Calculated properties

Formula & Symmetry & System & Method & Result \\
\hline
6H-Ba$_4$Ta$_2$O$_9$ & P6$_3$/m & substitutional manganese on the tantalum site (Mn$_\text{Ta}$), 1/4 substitution & r2SCAN & lattice constant a 6.030 Å; lattice constant c 16.43 Å; mean distance from the doped site to its 3 nearest neighbours 1.743 Å; change in volume per atom -2.731 % \\
La3Pt2Ge4 & C2/m & - & r2SCAN & lattice constant a 11.47 Å; lattice constant b 4.344 Å; lattice constant c 8.571 Å; density 8.687 g/cm³; mean distance to the nearest neighbour 2.719 Å; β of the conventional cell 100.7 ° \\
Ru6CoAg & P4/mmm & - & r2SCAN & lattice constant a 3.773 Å; lattice constant c 7.584 Å \\
chalcopyrite CuInS2 & I-42d & Se substituting for Cu, 1 in 8 & r2SCAN & lattice constant a 5.524 Å; lattice constant c 11.47 Å; mean distance from the doped site to its 4 nearest neighbours 2.783 Å; change in volume per atom 3.133 % \\
InAl$_3$PAs$_3$ & P3m1 & - & r2SCAN & lattice constant a 4.039 Å; lattice constant c 13.34 Å \\
Mo$_3$VSe$_8$ & Imm2 & - & rVV10 & lattice constant a 3.359 Å; lattice constant b 25.90 Å; lattice constant c 5.830 Å \\
SnSi$_2$ & Pm & substitutional bismuth on the tin site (Bi$_\text{Sn}$) (site 3 of 4), 1/8 substitution & r2SCAN & lattice constant a 7.195 Å; lattice constant b 4.134 Å; lattice constant c 9.992 Å; mean distance from the doped site to its 4 nearest neighbours 2.755 Å; change in volume per atom 0.907 % \\
CdZn3S2Se2 & Pm & Al substituting for Zn (site 2 of 3), 1 in 12 & r2SCAN & lattice constant a 6.571 Å; lattice constant b 3.998 Å; lattice constant c 6.974 Å; mean distance from the doped site to its 4 nearest neighbours 2.392 Å; change in volume per atom 1.660 % \\